Simulation summary

formula, space group, theory, result
Ag2ScAlO4, "P-3m1, No. 164", r2SCAN shifted to the HSE06 gap, n∞ 2.20; ion-clamped dielectric constant 4.82; optical constant n at 589 nm 2.28; optical birefringence (λ → ∞) 0.075; refractive-index anisotropy at 589 nm 0.100; Abbe's number 19
C15H15N5O2, "P-1, No. 2", r2SCAN+rVV10 shifted to the HSE06 gap, n∞ 2.09; ion-clamped dielectric constant 4.38; optical constant n at 589 nm 3.29; optical birefringence (λ → ∞) 0.910; refractive-index anisotropy at 589 nm 2.953; direct absorption edge (α = 1 μm⁻¹) 2.07 eV